- aqueous [Al(C4H2O4)(H2O)4]⁺, octahedral, singlet, ligand bound by 2 carboxyl O; ligand, in any protonation state: maleate: B3LYP-D4/C-PCM with no outer waters highest normal-mode frequency (harmonic) 3812 cm-1
- [Al(C5H9NO2)(OH)(H2O)4]2+ cation in aqueous media, octahedral, singlet, ligand bound by 1 carboxyl O, protonated at amine N; ligand, in any protonation state: L-prolinate: B3LYP-D4/C-PCM with no outer waters highest normal-mode frequency (harmonic) 3854 cm-1